Calculated properties

Q: What does r2SCAN on r2SCAN+rVV10 geometries give for a surface Zn atom (bonded to 4 O; 1.3 Å below the adsorbate-free surface's top heavy atom) beside intact adsorbed SiMe3(NMe2) on hydroxylated wurtzite ZnO(0001), with 5.6 bridging OH per nm² (coverage 0.92 per nm²) (remark: the slab has an unscreened polarization field; a bond of the surface opens)?
A: The Bader charge on Zn in the ground state is 1.27 e and the q_Bader(Zn) with the core hole (hole charge included) is 1.85 e.